{"formula": "SnTi4PN2", "sg": "No. 187", "xc": "HSE06", "density of states within about 0.2 eV of the Fermi level [states/eV per atom]": 0.424}